DFT results

the (0 0 1) N₃NbTi₂ surface in I4/mmm (6.4 Å film) was studied in DFT (PBEsol), where its average nearest-neighbour interatomic distance equals 2.073 Å, its distance between the top and bottom atomic planes of the slab equals 4.466 Å and its shortest nearest-neighbor distance equals 2.000 Å. Within DFT (PBEsol), the (1 1 1) L12 FePd₃ surface (11.0 Å film) is found to have an average nearest-neighbour interatomic distance of 2.633 Å, a distance between the top and bottom atomic planes of the slab of 8.848 Å and a shortest nearest-neighbor distance of 2.603 Å. Within DFT (PBEsol), a (010) thin film of ordered Cs₀.₅Rb₀.₅ (about 13 Å thick (on the ordered crystal's own axes), with Ba for the outermost Cs) is found to have an average nearest-neighbour interatomic distance of 4.690 Å, a z_max − z_min of the atomic positions of 8.291 Å and a first-neighbor distance from a substitutional site to the film's host atoms of 4.627 Å. Within r²SCAN+D3(BJ), a two-dimensional structure of ordered AlTe₀.₂₅Se₀.₃₇₅S₀.₃₇₅ in Cm (2 layers) is found to have an average nearest-neighbour interatomic distance of 2.423 Å, a z_max − z_min of the atomic positions of 13.52 Å and an average layer-to-layer distance of 8.303 Å. Within DFT (LDA), the (1 0 1) BFe₂ surface in I4/mcm (4.7 Å film) is found to have an average nearest-neighbour interatomic distance of 2.024 Å, a distance between the top and bottom atomic planes of the slab of 3.537 Å and a shortest nearest-neighbor distance of 1.964 Å. A two-dimensional structure of C in Fmmm (2 layers) was studied in rVV10, where its average nearest-neighbour interatomic distance equals 1.426 Å, its z_max − z_min of the atomic positions equals 3.458 Å and its average layer-to-layer distance equals 3.458 Å. the (1 1 0) AgAl₂Cu surface in Pmmm (8.2 Å film) was studied in DFT (PBEsol), where its average nearest-neighbour interatomic distance equals 2.592 Å, its distance between the top and bottom atomic planes of the slab equals 6.330 Å and its shortest nearest-neighbor distance equals 2.497 Å. the (1 1 0) HfMoN₂O₂ surface in C2/m (3.7 Å film) was studied in DFT (r2SCAN), where its average nearest-neighbour interatomic distance equals 1.898 Å, its distance between the top and bottom atomic planes of the slab equals 2.979 Å and its shortest nearest-neighbor distance equals 1.803 Å. Within DFT (PBE), the (112̄0) AgCo surface in P6̄m2 (5.4 Å film) is found to have an average nearest-neighbour interatomic distance of 2.458 Å, a distance between the top and bottom atomic planes of the slab of 4.382 Å and a shortest nearest-neighbor distance of 2.241 Å. the (112̄0) InNiSbZn surface in P3m1 (8.5 Å film) was studied in DFT (PBE), where its average nearest-neighbour interatomic distance equals 2.547 Å, its distance between the top and bottom atomic planes of the slab equals 6.610 Å and its shortest nearest-neighbor distance equals 2.509 Å. Within PBE+D3(BJ), a sheet of WMoS2Te2 in Pm (2 layers) is found to have an average nearest-neighbour interatomic distance of 2.522 Å, a z_max − z_min of the atomic positions of 10.30 Å and an average layer-to-layer distance of 6.220 Å. The (11-20) surface of ScCoTeSe in P3m1 (7.4 Å film) was studied in DFT (LDA), where its average nearest-neighbour interatomic distance equals 2.415 Å, its distance between the top and bottom atomic planes of the slab equals 6.532 Å and its shortest nearest-neighbor distance equals 2.264 Å. A (001) thin film of AsIn (about 14 Å thick, with Bi for the outermost As) was studied in DFT (PBE), where its average nearest-neighbour interatomic distance equals 2.856 Å, its z_max − z_min of the atomic positions equals 14.15 Å and its first-neighbor distance from a substitutional site to the film's host atoms equals 3.151 Å. the (101̄0) hexagonal Pd₂Si surface (5.6 Å film) was studied in DFT (PBEsol), where its average nearest-neighbour interatomic distance equals 2.390 Å, its distance between the top and bottom atomic planes of the slab equals 4.133 Å and its shortest nearest-neighbor distance equals 2.379 Å. Within DFT (PBEsol), the (1 1 0) zinc-blende GaN surface (4.9 Å film) is found to have an average nearest-neighbour interatomic distance of 1.874 Å, a distance between the top and bottom atomic planes of the slab of 3.275 Å and a shortest nearest-neighbor distance of 1.845 Å. Within DFT (PBE), the (11-20) surface of CoNiCu in P3m1 (3.8 Å film) is found to have an average nearest-neighbour interatomic distance of 2.370 Å, a distance between the top and bottom atomic planes of the slab of 2.502 Å and a shortest nearest-neighbor distance of 2.195 Å.